[HSE06] MgZn3Se4 (space group P-43m), B on Se's site, an ordered alloy (remark: the host's gap may be too narrow): (+2/+3) defect level above the top of the valence band = 0.95 eV, (+2/+3) defect level below the bottom of the conduction band = 1.69 eV, (0/+2) defect level above the top of the valence band = 1.02 eV, (0/+2) defect level below the bottom of the conduction band = 1.61 eV, (-1/0) defect level above the top of the valence band = 1.31 eV, (-1/0) defect level below the bottom of the conduction band = 1.33 eV
[HSE06] rhombohedral LaAlO3 (space group R-3c, No. 167), v_Al, net spin 2 μB at charge +1 and 1 μB at charge 0, in a metastable form at charge 0 (remark: the same atoms are lower as another defect): (0/+1) defect level above the top of the valence band = 0.75 eV, (0/+1) defect level below the bottom of the conduction band = 4.72 eV
[r2SCAN] AlAs, H_i, net spin 0 μB at charge +1 and 1 μB at charge 0 (remark: one charge is never the lowest (negative U); this method missed its lab check): (0/+1) defect level above the top of the valence band = 1.31 eV, (0/+1) defect level below the bottom of the conduction band = 0.50 eV
[r2SCAN with HSE06 band edges] bromellite (BeO), Au_i (remark: a lower state may be missing; spin-orbit coupling matters here, and is left out; less sure for a partly filled d or f shell; a charge may not be stable; the carriers may be the host's own; an unsure finite-size correction; the host's gap may be too narrow): (+3/+4) defect level above the top of the valence band = 0.20 eV, (+3/+4) defect level below the bottom of the conduction band = 9.37 eV
[r2SCAN] Ge, Pt_Ge, in its lowest form at each charge (remark: the spin is unsure): (0/+1) defect level above the top of the valence band = 0.04 eV, pressure coefficient of the (+1/0) transition level relative to the valence band maximum = -6 meV/GPa, pressure coefficient of the (+1/0) transition level relative to the conduction band, as depth below the CBM = 53 meV/GPa; vs observed: Ge (Fd-3m): defect level below the conduction band 0.17 eV (for Pt, electron trap, donor assignment questioned, DLTS)
[HSE06] cubic Y2O3 (space group Ia-3), Sb on Y's site, on the Y site with 6 O neighbours at a mean 2.28 Å, net spin 0 μB at charge 0 and 1 μB at charge -1, in a metastable form at charge 0 (remark: one charge is never the lowest (negative U)): (-1/0) defect level above the top of the valence band = 4.57 eV, (-1/0) defect level below the bottom of the conduction band = 1.09 eV
[HSE06] 4H-SiC, Be_Si-As_Si pair, in its lowest form at each charge (remark: its two charges lie on unlike sites or axes; not checked against measurements): (-1/0) defect level above the top of the valence band = 0.78 eV, pressure coefficient of the (0/-1) transition level relative to the valence band maximum = -4 meV/GPa, pressure coefficient of the (0/-1) transition level relative to the conduction band, as depth below the CBM = 6 meV/GPa
[DD-RSH-CAM] ordered Ga0.875Al0.125As (space group F-43m, No. 216), Cu_Ga, an ordered alloy, on the 4a site with 4 As neighbours at a mean 2.46 Å (remark: spin-orbit coupling matters here, and is left out; may be too deep; less sure for a partly filled d or f shell; this method missed its lab check): (-2/-1) defect level above the top of the valence band = 0.96 eV, (-2/-1) defect level below the bottom of the conduction band = 0.75 eV
[r2SCAN with HSE06 band edges + a hydrogenic model with r2SCAN's band mass] Al8SbAs7 (space group F-43m), interstitial K, an ordered alloy (remark: a lower state may be missing): (0/+1) defect level above the top of the valence band = 1.62 eV, (0/+1) defect level below the bottom of the conduction band = 0.03 eV
[DD-r2SCAN] bixbyite In2O3 (space group Ia-3), Ru on In's site, on the In site with 6 O neighbours at a mean 2.18 Å, net spin 2 μB at charge +1 and 1 μB at charge 0: (0/+1) defect level above the top of the valence band = 2.94 eV, (0/+1) defect level below the bottom of the conduction band = 0.58 eV
[dielectric-dependent range-separated hybrid r2SCAN] substitutional Cr on the Mo site in freestanding 2H-MoS2 monolayer (remark: a charge is only barely stable; such values missed their lab check): (0/+1) defect level above the top of the valence band = 0.12 eV, (0/+1) defect level below the bottom of the conduction band = 2.63 eV, charge-state transition energy E(+1/0) on the absolute vacuum scale = -6.54 eV
[G₀W₀@r2SCAN + r2SCAN relaxation energies] ordered Hf0.5Zr0.5O2 (space group Cmmm, No. 65), Si_O, on the 4g site with 1 Hf + 2 Zr neighbours at a mean 2.10 Å (remark: a charge may not be stable; the host's gap may be too narrow; not converged with the cell's size; not checked against measurements): (-4/-3) defect level above the top of the valence band = 4.95 eV